Computed values

According to r2SCAN+U, NiCr<sub>2</sub>ZrO<sub>6</sub> (P-1) has a volume per atom of 10.8 Å3/atom. At the r2SCAN+rVV10 level, Nb<sub>2</sub>S<sub>5</sub> (P2<sub>1</sub>/m) shows a formation energy of -1.06 eV atom⁻¹. According to r2SCAN+rVV10, Mn<sub>2</sub>VS<sub>3</sub> (R-3c) has a volume per atom of 16.4 Å3/atom. At the r2SCAN+U level, Cu<sub>3</sub>Be<sub>2</sub>O<sub>5</sub> (P4<sub>2</sub>/mmc) shows an E(lowest collinear) − E(noncollinear) of 0.0 meV per magnetic atom, a non-collinear energy gain ΔE at fixed cell and atomic positions of 0.0 meV per magnetic atom, an E(lowest coplanar or collinear) − E(noncoplanar) of 0.0 meV per magnetic atom, an energy lowering from the trial's own spin structure to the most stable one found, whether collinear or non-collinear of 0.0 meV per magnetic atom, a m<sub>net</sub> per magnetic atom (spins free to rotate) of 0.00 μ_B and a net magnetization μ₀M with unconstrained spin directions of 0.00 T. According to r²SCAN, Tb<sub>4</sub>FeNi<sub>3</sub>C<sub>3</sub> (Ama2) (remark: 4f levels left out) has a theoretical bandgap of 0.00 eV. At the r²SCAN level, Mg<sub>4</sub>SnB<sub>2</sub> (R-3m) shows a volume per atom of 17.0 Å3/atom. At the r²SCAN level, half-Heusler TiFeSb shows a bulk elastic modulus of 102 GPa. At the r²SCAN level, SrPt2 (Fd-3m) shows a volume per atom of 19.9 Å3/atom. At the r2SCAN+U level, La<sub>3</sub>Cu<sub>2</sub>GaO<sub>9</sub> (P-3c1) shows a formation energy of -2.51 eV atom⁻¹. At the rev-vdW-DF2 level, 2H-molybdenum(IV) sulfide (P6<sub>3</sub>/mmc) shows a net magnetic moment μ of 0.00 μB/atom. According to r2SCAN+rVV10, Cd2BeTe3 (Cc) has a formation energy of -0.48 eV atom⁻¹. According to r²SCAN, Mn<sub>3</sub>Zn (P4/nmm) has a density of 6.59 g/cm^3, an energy relative to the most stable decomposition products of 3 meV/atom, an atomisation energy per atom of 2.86 eV atom⁻¹ and a DOS at E<sub>F</sub> of 0.61 per eV per atom. According to r2SCAN+rVV10, CuGa<sub>2</sub>RhS<sub>5</sub> (Cm) has a density of 4.52 g/cm^3, an energy relative to the most stable decomposition products of 17 meV/atom and an atomisation energy per atom of 4.20 eV atom⁻¹. According to r²SCAN, Cu<sub>2</sub>BeO<sub>4</sub> (I4<sub>1</sub>/amd) has a net magnetic moment μ of 0.00 μB/atom. According to r2SCAN+U, NiCoGeO<sub>4</sub> (Imma) has a largest atomic magnetic moment of 2.61 μ_B, a magnetic polarization J of 0.00 T and an energy of the lowest non-ferromagnetic order relative to the ferromagnetic state of -2 meV per magnetic atom. According to HSE06, Li<sub>8</sub>Mn<sub>3</sub>Si<sub>4</sub>O<sub>15</sub> (Cm) has a volume per atom of 10.6 Å3/atom. At the r²SCAN level, the (01-12) surface of LiO2 (R-3m) shows a workfunction of 4.70 eV. At the r²SCAN level, TaPtCu (Pnma) shows an elastic shear modulus of 81 GPa and a Young modulus of 217 GPa. According to r²SCAN, the (001) face of CsLiMnS<sub>2</sub> (I-4m2) has an ionisation energy of 2.06 eV. According to r2SCAN+rVV10, Cu2MgSiTe4 (I-42m) has a volume per atom of 27.4 Å3/atom. At the r²SCAN level, K<sub>3</sub>OsNb<sub>2</sub>O<sub>6</sub>(BO<sub>3</sub>)<sub>2</sub> (Pmm2) shows a volume per atom of 12.9 Å3/atom. At the r2SCAN+rVV10 level, Mg2BN2F (R-3m) shows a net magnetic moment μ of 0.00 μB/atom. According to r2SCAN+rVV10, aluminium antimonate (AlSbO<sub>4</sub>) (P-42<sub>1</sub>m) has a density of 5.79 g/cm^3, an energy relative to the most stable decomposition products of -107 meV/atom and an atomisation energy per atom of 5.37 eV atom⁻¹. According to r2SCAN+rVV10, chalcopyrite copper aluminum telluride has a formation energy of -0.40 eV atom⁻¹. According to r2SCAN+DMFT at 600 K with U = 5.7 eV and a fixed double counting, Hf<sub>6</sub>Nb<sub>2</sub>Mn<sub>11</sub> (R-3m) (u: 5.7, double counting: fixed, bands: r2scan, kelvin: 600) has a spectral weight on magnetic ions normalised to the total at the poorer edge of the DMFT energy gap, assigned 0 if there is no gap or a broad band sets it of 0.00 %. According to r²SCAN, Ti<sub>17</sub>MnO<sub>3</sub> (R3m) has a formation energy of -0.84 eV atom⁻¹. At the r²SCAN level, Cu3ScO6 (C2/c) shows a volume per atom of 10.4 Å3/atom. At the r²SCAN level, TaNbC<sub>2</sub> (P6<sub>3</sub>/mmc) shows a density of 11.10 g/cm^3, an energy relative to the most stable decomposition products of 66 meV/atom, an atomisation energy per atom of 8.02 eV atom⁻¹ and a DOS at E<sub>F</sub> of 0.22 per eV per atom. At the r2SCAN+rVV10 level, TaNb<sub>2</sub>Te<sub>5</sub> (P6<sub>3</sub>/mmc) shows a theoretical bandgap of 0.00 eV. At the r²SCAN level, orthorhombic lanthanum vanadium trioxide shows a bulk elastic modulus of 178 GPa. At the r²SCAN level, EuPtTiTe<sub>5</sub> (P2<sub>1</sub>/m) shows a volume per atom of 29.3 Å3/atom. According to r²SCAN, PZT 75/25 (Pb<sub>4</sub>Zr<sub>3</sub>TiO<sub>12</sub>) (I4mm) has a volume per atom of 14.2 Å3/atom.